DFT results

crystal	space group	system	theory	phonon mean free path at 50% cumulative lattice thermal conductivity at 300 K (BTE, machine-learning potential) [nm]
CeNiPb	F-43m	temperature: 300	Boltzmann equation in PET-OMat (on a structure that the potential relaxed and DFT didn't)	23.8